First-principles data

DFT (r2SCAN) gives the Te–Sb complex (Te_Si–Sb_Si) in c-Si (net spin 1 μB at charge +2 and 0 μB at charge +1) (remark: it has rearranged away from the named sites; the pair isn't bound at some charges) a ΔQ (+2/+1) of 12.29 amu^½ Å and a maximum displacement of any atom between the q = +2 and q = +1 geometries of 0.86 angstrom.

hybrid DFT (HSE06) predicts that a near-interfacial C_i defect in the SiO2-on-4H-SiC(11-20) structure (0.7 Å into the 4H-SiC from interface 2, bonded to 1 C + 3 Si at charge +2, bonded to 1 C + 3 Si at charge -2) (remark: one site in one model; includes a wider rearrangement of the stack; the defect moves or rebonds away from this site; not converged with the cell's size; this method missed its lab check; includes rebonding) has a ΔQ (0/-2) of 12.9 amu^½ Å.

DD-r2SCAN gives the vacancy–W complex (V_O–W_Hf) in monoclinic HfO2 (P21/c) (on the O site with 3 Hf neighbours at a mean 2.08 Å, net spin 2 μB at charge 0 and 3 μB at charge -1, in a metastable form at charge 0) a ΔQ (0/-1) of 2.17 amu^½ Å and a maximum displacement of any atom between the q = 0 and q = -1 geometries of 0.16 angstrom.

DD-r2SCAN predicts that the vacancy–Al complex (V_In–Al_Zn) in indium gallium zinc oxide InGaZnO4 (P2/m) (with its cations ordered, on the In site with 6 O neighbours at a mean 2.19 Å, net spin 2 μB at charge 0 and 1 μB at charge -1) (remark: one charge is never the lowest (negative U); the same atoms are lower as another defect; the spin is unsure) has a ΔQ (0/-1) of 3.57 amu^½ Å and a maximum displacement of any atom between the q = 0 and q = -1 geometries of 0.21 angstrom.

DFT (r2SCAN) gives substitutional Au on the Hf site in hafnium zirconium oxide HfZrO4 (Pc) (net spin 1 μB at charge 0 and 0 μB at charge -1) a ΔQ (0/-1) of 3.31 amu^½ Å and a maximum displacement of any atom between the q = 0 and q = -1 geometries of 0.43 angstrom.

hybrid DFT (HSE06) gives the O–Hf complex (O_i–Hf_Si) in β-Si3N4 (net spin 1 μB at charge -1 and 0 μB at charge -2, in a metastable form at charge -2) (remark: one charge is never the lowest (negative U)) a ΔQ (-1/-2) of 3.01 amu^½ Å and a maximum displacement of any atom between the q = -1 and q = -2 geometries of 0.26 angstrom.

DD-r2SCAN predicts that Ca on Ga's site next to Mn on Ga's site in wurtzite GaN (P63mc) (net spin 3 μB at charge 0 and 4 μB at charge -1) has a ΔQ (0/-1) of 1.25 amu^½ Å and a maximum displacement of any atom between the q = 0 and q = -1 geometries of 0.15 angstrom.

DD-r2SCAN gives the vacancy–Ca complex (V_O–Ca_Ga) in β-Ga2O3 (on the Ga site with 4 O neighbours at a mean 1.84 Å and the O site with 3 Ga neighbours at a mean 1.91 Å, net spin 1 μB at charge +2 and 0 μB at charge +1, in a metastable form at charge +1) a ΔQ (+2/+1) of 2.91 amu^½ Å and a maximum displacement of any atom between the q = +2 and q = +1 geometries of 0.23 angstrom.

HISS predicts that a missing P atom in cubic GaP (net spin 1 μB at charge -2 and 0 μB at charge -3) (remark: one charge is never the lowest (negative U); the same atoms are lower as another defect) has a ΔQ (-2/-3) of 18.30 amu^½ Å and a maximum displacement of any atom between the q = -2 and q = -3 geometries of 1.91 angstrom.

DD-r2SCAN predicts that substitutional vanadium on the La site in hexagonal La2O3 (net spin 1 μB at charge +1 and 2 μB at charge 0) has a ΔQ (+1/0) of 2.48 amu^½ Å and a maximum displacement of any atom between the q = +1 and q = 0 geometries of 0.15 angstrom.

HISS gives the vacancy–Zr complex (V_Si–Zr_Si) in alpha-quartz SiO2 (net spin 0 μB at charge -2 and 1 μB at charge -3, in a metastable form at charge -2) (remark: it has rearranged away from the named sites; the same atoms are lower as another defect; one charge is never the lowest (negative U); an unsure charge correction) a ΔQ (-2/-3) of 10.24 amu^½ Å and a maximum displacement of any atom between the q = -2 and q = -3 geometries of 1.05 angstrom.

HISS gives substitutional Os on the Al site in wurtzite AlN (P63mc) (net spin 2 μB at charge +3 and 1 μB at charge +2) a ΔQ (+3/+2) of 1.91 amu^½ Å and a maximum displacement of any atom between the q = +3 and q = +2 geometries of 0.11 angstrom.